DFT results

Mg2SiGeO6 [R3, rhombohedral] | revPBE+D3 | hole mass (harmonic mean over directions): 2.222 m_e
ditantalum boride (Ta2B) [I4/mcm, tetragonal] | optB88-vdW | density of states within about 0.4 eV of the Fermi level: 0.452 states/eV per atom
ordered MoS1.5Se0.5 [Pmn2_1, orthorhombic], point defect Vac_Se[0], 24 atoms per supercell, pure elements as reference | PBE+D3(BJ) | formation energy: 2.80 eV
Ta2V3Si [P6_3/mmc, hexagonal] | PET-OMat-S (machine-learned potential) | volume: 14.8 Å³/atom